DFT results

Within r2SCAN+rVV10, the reaction Sn* + ZrCl4(g) → [1 Zr in Sn's place]* + SnCl4(g) at a top Sn atom (originally bonded to 5 O) on clean rutile SnO$_{2}$(110) surface (1.29 nm² cell) (remark: not checked against measurements; sensitive to the slab's thickness) is found to have a calculated reaction energy of the conversion reaction of -0.88 eV. Within rev-vdW-DF2//r2SCAN+rVV10, the etch step *Al + *Cl → AlCl(g) (the Al is an adatom, and takes Cl from the terrace) on RuAl(110) surface carrying 1.0 Cl atoms per nm² on its terrace (1.00 nm² cell) (remark: not checked against measurements; its electronic state is in doubt; r2SCAN+rVV10's magnetism here may be an artefact) is found to have a reaction barrier of 0.42 eV, a reverse reaction barrier with the products still adsorbed of 0.65 eV and an effective barrier including desorption, defined as the largest rise from any state to a later state of 2.99 eV. the gas-phase reaction CH3CH2CHCH2 → CH3CHCHCH2 + H was studied in RPBE//PBE0-D3(BJ) (remark: not checked against measurements), where its ΔH$_{r}$(T = 298 K) equals 314.8 kJ/mol. An N atom (bonded to 3 C, and to Al of the surface) of intact adsorbed NMe3 on clean NiAl(110) (coverage 1.08 per nm²) was studied in r2SCAN+rVV10, where its internuclear distance of the nitrogen-carbon bond equals 1.48 Å, its N–Al(surf) bond length equals 2.20 Å and its vertical distance above the highest heavy atom of the adsorbate-free surface equals 2.5 Å. the C impurity at the Mo(110)/bcc-Ta(110) coincidence-site-lattice interface (one solute atom per 0.63 nm², matched at 9:8 surface cells, rotated by 19.5°, Ta strained by 1.1% and 1.1%) was studied in r²SCAN (remark: not checked against measurements; an idealized interface, with no sites tried inside the Ta; an atom of the conductor has entered the other material), where its surface segregation energy of an interstitial solute from bulk Mo onto the Mo fracture surface (< 0 when bound) equals -1.77 eV. Within r²SCAN, a Zn atom (bonded to 4 O; 2.90 Å from the defect) at an O vacancy holding one H (charge -1; as H on metal; the missing O was bonded to 2 Ga and 2 Zn; nearest metals Ga at 1.5 Å, Ga at 1.6 Å, Zn at 1.9 Å, Zn at 2.4 Å and Zn at 2.9 Å) in a-GaZnO (Ga:Zn = 1:1) (remark: not checked against measurements; a learned potential made the glass; metals trap two of the electrons, and in HSE06 such forms are almost never as stable as charge +1; without the cell's charged background, about 0.2 eV higher per unit of positive charge; with the core hole its sign may differ) is found to have an initial-state Zn 1s binding energy relative to the average for zinc in the defect-free film of -0.04 eV and a Zn 1s binding energy shift in the initial-state approximation, relative to the same atom without the defect of -0.26 eV. Within rev-vdW-DF2, CH$_{2}$CHCHCH$_{2}$ on the (0001) surface of ruthenium (remark: this method missed its lab check) is found to have an energy of adsorption (negative = exothermic) of -2.50 eV and a formation energy referenced to gas-phase CH$_{4}$ and H$_{2}$ of 2.27 eV. Within RPBE//r2SCAN+rVV10, the etch reaction NiCl2(s) + TMEDA(g) → NiCl2(TMEDA)(g) (TMEDA = tetramethylethylenediamine) of bulk solid NiCl$_{2}$ (R-3m) (remark: only r2SCAN+rVV10 has a lab check's verdict) is found to have an overall energy of reaction per atom etched of -0.39 eV.